wurtzite AlSb (P6<sub>3</sub>mc, hexagonal), +2.4% biaxial strain in the (0001) plane by HSE06@PBE -> computed band gap 1.07 eV [measured: unstrained AlSb (phase not stated): band gap = 1.6 eV (indirect, conduction minimum at X)]
YAlN2 (P-4m2) by DFT (PBE) (remark: without LO-TO splitting) -> top optical phonon 598 cm⁻¹
Sr<sub>2</sub>ScTaO<sub>6</sub> (P4/mmm, tetragonal) by DFT (r2SCAN) -> density 6.172 g/cm³, mean distance to the nearest neighbour 2.136 Å, lattice constant a 4.045 Å, lattice constant c 8.174 Å, mean distance from the Sc site to its 6 nearest neighbours 2.064 Å
ZrOS (P-4m2, tetragonal) by DFT (PBE) (remark: doubtful: it relaxed to a cell whose proportions differ from the given one's by over 8%) -> mean electron mass 1.32 electron masses
In<sub>5</sub>GaAs<sub>6</sub> (Cm, monoclinic) by DFT (r2SCAN) -> shortest distance from In to its first shell of neighbours 2.616 Å, longest distance from In to its first shell of neighbours 2.682 Å
GeSiCSn (P3m1, trigonal) by BLYP+SOC (remark: doubtful: it includes the strain energy of another functional's geometry) -> energy of formation 0.50 eV per atom
ordered Ca<sub>2</sub>Sb<sub>0.5</sub>As<sub>0.5</sub> (I4mm, tetragonal) by MACE-MPA-0 (machine-learned potential) (remark: without LO-TO splitting) -> top optical phonon 216 cm⁻¹
GaNbO<sub>4</sub> (C2/m, monoclinic), +1.5% biaxial strain in the (010) plane, other dimensions held by PET-OMat-S (machine-learned potential) -> energy relative to the unstrained cell 6.182 meV/atom, mean in-plane stress, positive in tension 4.856 GPa
ordered Sb<sub>2</sub>S<sub>1.5</sub>Se<sub>1.5</sub> (Pm, monoclinic) by PBE+D3(BJ) -> energy of formation -0.32 eV per atom
calcium hafnium ruthenium oxide Ca2HfRuO6 (I4/m), cell parameters taken from Sr2HfRuO6 by DFT (PBEsol) -> net moment 0.20 μB per atom
W3ReS4Se4 (P3m1), at 4 GPa by optB88-vdW -> density of states within about 0.4 eV of the Fermi level 0.229 states/eV per atom
ZrN (P6<sub>3</sub>/mmc, hexagonal), -1% biaxial strain in the (11-20) plane by DFT (r2SCAN) -> lowest optical phonon at the zone centre (negative if imaginary) 182.3 cm⁻¹
Lu<sub>2</sub>CoO<sub>4</sub> (Pnma, orthorhombic) by PBE+U -> largest spin moment on one atom 2.620 μB
nickeline (NiAs), -2% biaxial strain in the (0001) plane by DFT (PBEsol) -> computed band gap 0.00 eV [measured: unstrained NiAs (niccolite, P63/mmc): band gap = 0 eV (metallic, no gap)]
CaTi<sub>2</sub>O<sub>4</sub> (Cmcm, orthorhombic), -0.8% uniaxial strain along [010] by GFN1-xTB (tight binding) -> density of states within about 0.4 eV of the Fermi level 0.720 states/eV per atom, energy relative to the unstrained cell 0.345 meV/atom, uniaxial stress, positive in tension -2.671 GPa
sphalerite ZnTe, -1% biaxial strain in the (001) plane by Stillinger-Weber (force field) -> energy relative to the unstrained cell 1.222 meV/atom, mean in-plane stress, positive in tension -0.694 GPa